At the HSE level, gallium-site iridium (Ir<sub>Ga</sub>) in GaN (net charge +1, electron spin 1/2, roughly Cs local symmetry) shows a sum of Ga atomic spin populations of 0.06 electrons, a sum of Ir atomic spin populations of 0.57 electrons and a sum of N atomic spin populations of 0.37 electrons.